Computed values

| Compound | Symmetry | Case | Functional | Near-Fermi-level density of states (DOS, window half-width ≈ 0.4 eV) [states/eV per atom] |
|---|---|---|---|---|
| WGe2 | I4/mmm | neutral tungsten vacancy, 48-atom cell | PBEsol | 0.225 |
| Zn2CaAsSb | P3m1 | neutral zinc vacancy (4-fold site), 30-atom cell | WC | 0.168 |